- In₄BiCuSe₈ in R3m, #160, neutral In-site vacancy (VIn) (4-fold site), relative to the pure elements, supercell of 28 atoms: GAM (remark: doubtful: it includes the strain energy of another functional's geometry) formation energy 1.9 eV
- Ir₂Lu₂O₇ in Fd3̄m, #227, neutral Lu on the Ir site (LuIr), relative to the pure elements, supercell of 44 atoms: r²SCAN formation energy -6.5 eV
- MnAu5In in P4/mmm, neutral Mn vacancy, 28-atom cell, from the pure elements: HSE (remark: doubtful: it includes the strain energy of another functional's geometry) formation energy 1.2 eV
- Zr2Ta2AlC3 in P3m1, neutral Al-on-Ta antisite (site 4 of 4), 48-atom cell, from the pure elements: OFR2 (remark: doubtful: it includes the strain energy of another functional's geometry) formation energy 2.5 eV